First-principles data

Within a mean-field microkinetic model on RPBE//rev-vdW-DF2 (worse than guessing on published processes), thermal ALD of Mo on Mo(110) from Mo(C6H6)(CO)3, then O2, then NH3 (doses: 10 Pa for 2 s then 100 Pa for 10 s then 100 Pa for 10 s, with 5 s purges) (remark: this model missed its lab check; the model has no sink for the precursor's carbon, so any that stays limits growth; saturation is unsure, as dense layers rebuild the surface; unlimited, CVD-like growth from an endless supply of gas, with solid Mo2C favoured) is found to have a net Mo growth per cycle (200 °C) of 100 atoms/nm².